Calculations on ordered K₂.₅Li₀.₅Sb₀.₅As₀.₅ [R3m, No. 160] with BEEF-vdW yield a polycrystalline shear modulus in the Voigt-Reuss-Hill approximation of 4.81 GPa, a modulus of elasticity (Hill average) of 12.90 GPa, an ω_max(Γ) of the simulation cell of 452.5 cm^-1 and a ν_VRH of 0.341.

Calculations on delta′-niobium mononitride [P6₃/mmc, No. 194] with r²SCAN+D3(BJ)-ATM yield a mean density of states in a window of roughly ±0.4 eV centred on EF of 0.190 states/eV per atom.

Calculations on ordered Ga₀.₂Al₀.₈N [Immm, No. 71] with DFT (r2SCAN) yield an electron effective mass m* of 0.55 m_e.

Calculations on zirconium incorporated on the scandium sublattice (8-fold site) in Sc₃Zn₂Ga [P3̄m1, No. 164] (1-in-18 replacement) with DFT (r2SCAN) yield a mean density of states in a window of roughly ±0.4 eV centred on EF of 0.629 states/eV per atom.

Calculations on antimony incorporated on the silicon sublattice (4-fold site) in Zr₂NiSi₂ [C2/m, No. 12] (1-in-12 replacement) with DFT-LDA (remark: doubtful: it includes the strain energy of another functional's geometry) yield a substitution energy of 1.23 eV.

Calculations on HgPo (mercury polonide) [P3₁21, No. 152] with SCAN yield a theoretical largest gap near EF of 0.310 eV and a theoretical HOMO-LUMO gap of 0.310 eV.

With optB88-vdW, we obtain for the (100) Mg₇Sn surface [I4/mmm, No. 139] (11.2 Å thick film) (remark: doubtful) a mean density of states in a window of roughly ±0.2 eV centred on EF of 0.473 states/eV per atom.

Calculations on the (112̄0) ordered Hg₀.₇₅Zn₀.₂₅Te surface [R3m, No. 160] (6.8 Å thick film) with HISS yield an electron affinity (EA) of 3.80 eV.

Calculations on a neutral missing arsenic atom (site 2 of 4) in Ga₇P₃As₄ [R3m, No. 160] (supercell size: 42 atoms, reference: pure elements) with DFT (PBEsol) yield a defect formation energy of 3.09 eV.

With SOGGA, we obtain for the (100) MnGaAl₂ surface [I4/mmm, No. 139] (7.5 Å thick film) a magnetization M of 0.58 μ_B/atom.

Calculations on the (001) PdNi₄Cu₄ surface [I4/mmm, No. 139] (7.1 Å thick film) with optPBE-vdW (remark: doubtful: it includes the strain energy of another functional's geometry) yield a surface energy per unit area of 1.85 J m⁻².

With r²SCAN+D3(BJ), we obtain for the (100) V₃C surface [Pmmn, No. 59] (8.3 Å thick film) a mean density of states in a window of roughly ±0.2 eV centred on EF of 0.675 states/eV per atom, a spin polarization around the Fermi energy of -16.79 % and a maximum local spin moment of 1.306 Bohr magnetons.

With HSE06+D3(BJ), we obtain for Ta substituting for V in NbVS5 [P21/m] (1 in 4) a mean density of states in a window of roughly ±0.4 eV centred on EF of 0.080 states/eV per atom, a spin polarization around the Fermi energy of 3.41 %, a total spin moment per cell of 5.902 Bohr magnetons and a maximum local spin moment of 1.744 Bohr magnetons.

Calculations on ZrPt₃Se₅Te₃ [P3m1, No. 156] with DFT (r2SCAN) yield a mean density of states in a window of roughly ±0.4 eV centred on EF of 0.314 states/eV per atom.

Calculations on the (110) Ti₅Pd₃ surface [P4/mmm, No. 123] (8.2 Å thick film) with vdW-DF2 (remark: doubtful: it includes the strain energy of another functional's geometry) yield a surface energy per unit area of 1.70 J m⁻².

With DFT (r2SCAN), we obtain for Cl substituting for S (site 2 of 3) in Cd6S5Se [P1] (1 in 15) (remark: doubtful) a substitution energy of 0.66 eV.